{"formula": "inverse Heusler Mn₂RuSi", "sg": "F4̄3m", "case": "(110)-oriented surface, d_slab = 4.1 Å", "xc": "DFT-PBE", "magnetization M [Bohr magnetons per atom]": 2.1}
{"formula": "trigonal VAsBr", "sg": "P3m1", "xc": "PBE+D3(BJ)", "magnetization M [Bohr magnetons per atom]": 0.3}
{"formula": "tetragonal Fe₂CoNi", "sg": "P4/mmm", "case": "(110)-oriented surface, d_slab = 8.1 Å", "xc": "DFT-PBEsol", "magnetization M [Bohr magnetons per atom]": 2.0}
{"formula": "orthorhombic Pt₂Co₅Ni", "sg": "Immm", "xc": "DFT-PBEsol", "remark": "doubtful", "magnetization M [Bohr magnetons per atom]": 1.2}